In3Pt2 in P-3m1, trigonal, substitutional sodium on the indium site (Na(In)) (6-fold site), 1 in 18 by hybrid DFT (HSE06) (remark: doubtful: it includes the strain energy of another functional's geometry) => substitution energy 0.54 eV
Al2AuPtCa in P4/nmm, tetragonal by DFT (r2SCAN) => cell volume per atom 19.4 Å³/atom
PbAgLa, (11-20)-oriented slab, about 7 Å thick, with Mg for the outermost Ag by DFT-PBEsol => average DOS within approximately ±0.2 eV of the Fermi level 0.657 states/eV per atom
BaWO4 in C2/c, Sn substituting for W, 1 in 4 by DFT-PBEsol => net μ_spin per cell 2 Bohr magnetons, maximum atom-resolved spin moment 0.516 Bohr magnetons